Calculated properties

At the r2SCAN level, Cu2RhSe4 (copper rhodium selenide) (#10) shows a nearest neighbours (Cu–Se) of 2.37 Å and a nearest neighbours (Rh–Se) of 2.45 Å. According to r2SCAN, La2B3C2 (#10) has an interband ε2 (0.5 eV) of 25, an interband ε2 (0.75 eV) of 23, an interband ε2 (1 eV) of 24, an interband ε2 (1.25 eV) of 19, an interband ε2 (1.5 eV) of 16 and an interband ε2 (2 eV) of 13. According to r2SCAN, Ti6CrSb2 (titanium chromium antimonide) (#189) has a nearest neighbours (Ti–Cr) of 2.47 Å and a nearest neighbours (Ti–Sb) of 2.83 Å. At the r2SCAN level, Rb2ScPu3O12 (rubidium scandium plutonium oxide) (#5) shows a formation energy of -2.7 eV/atom. According to r2SCAN, the Ba-Pd-Sn compound BaPd2Sn2 (#11) has a mean Bader basin volume (Ba) of 26.1 Å³, a mean Bader basin volume (Pd) of 23.8 Å³ and a mean Bader basin volume (Sn) of 24.4 Å³. At the r2SCAN level, Ir2P (Fm-3m) shows an electrons per atom (filled shells, Ir 5d) of 7.9, a band centre from the Fermi level (filled shells, Ir 5d) of -3.42 eV, an electrons per atom (filled shells, P 3p) of 3.4 and a band centre from the Fermi level (filled shells, P 3p) of -6.71 eV. At the r2SCAN+rVV10 shifted to the HSE06 gap level, C17H18N2OS (P-1) shows a refractive index at 589 nm (at 49° from c) of 1.68, a refractive index at 589 nm (at 38° from b) of 1.85 and a refractive index at 589 nm (at 44° from a) of 1.92. According to r2SCAN, YZrRuIr (F-43m) has an electrons per atom (filled shells, Ir 5d) of 8.0 and a band centre from the Fermi level (filled shells, Ir 5d) of -3.29 eV. At the r2SCAN level, the Zr-Mn-Cu compound Zr3Mn2Cu (#123) shows an absorption of a small sphere in water (400 to 700 nm) of 19 μm²/μm³ and an absorption of a small sphere in water (700 to 1350 nm) of 5.9 μm²/μm³. According to r2SCAN+U shifted to the HSE06 gap, NiSeO4·H2O (C2/c) has a refractive index at long wavelengths of 1.75, an electronic permittivity of 3.06, a refractive index at 589 nm of 1.77, a birefringence at long wavelengths of 0.073, a birefringence at 589 nm of 0.076 and a Abbe number of 47. According to r2SCAN+rVV10, C10H22N2O4Zn (#15) has a formation energy of -0.4 eV/atom. At the r2SCAN level, the Zr-V-Ni compound Zr2VNi (#123) shows a field gradient Vzz (Zr) of 2.40 ×10²¹ V/m², a field gradient's asymmetry (Zr) of 0.00, a quadrupole coupling size (Zr) of 10.2 MHz, a highest NQR line (Zr) of 3.07 MHz, a field gradient Vzz (V) of 3.18 ×10²¹ V/m² and a field gradient's asymmetry (V) of 0.00.